Calculated properties

- a free-standing (111) film of 5 cation layers cut from polar orthorhombic (Pca21) ZrO2, polar axis c, with 4 × (O replaced by 2 F) on each face per 46 Å² cell: one-shot HSE06 on r²SCAN+rVV10 orbitals and geometries (remark: not checked against measurements; the k-mesh can miss a band edge) electron affinity (from the bulk band edge, polarization's positive face) 3.67 eV, electron affinity (from the bulk band edge, polarization's negative face) 4.36 eV
- a free-standing (001) film of 6 cation layers cut from monoclinic (P21/c) HfO2, with 1 × (O replaced by NH) on each face per 26 Å² cell: one-shot HSE06 on r²SCAN+rVV10 orbitals and geometries (remark: not checked against measurements; sensitive to the arrangement of H; the k-mesh can miss a band edge) electron affinity (from the bulk band edge, mean of both faces) 1.74 eV
- free-standing (101) slab of polar orthorhombic (Pca21) Hf0.5Zr0.5O2 with 4 cation layers, polarization along c, alternating Hf and Zr planes, 1×2 supercell, 1 O²⁻ moved from the negative to the positive surface per 74 Å² cell: HSE06 on r²SCAN+rVV10 geometries (remark: not checked against measurements; it may have no barrier to the lower form; only metastable; the k-mesh can miss a band edge) electron affinity (from the bulk band edge, polarization's positive face) 1.80 eV, electron affinity (from the bulk band edge, polarization's negative face) 1.61 eV
- free-standing slab model of the anatase (I41/amd) TiO2 (112) surface containing 6 cation layers, 1 H2O adsorbed on each surface per 29 Å² cell: one-shot HSE06 on r²SCAN+rVV10 orbitals and geometries (remark: not checked against measurements; sensitive to the arrangement of H; one-shot gaps come out too wide in this compound; the k-mesh can miss a band edge) electron affinity (mean of both faces) 3.80 eV, computed band gap (counting any surface states) 4.22 eV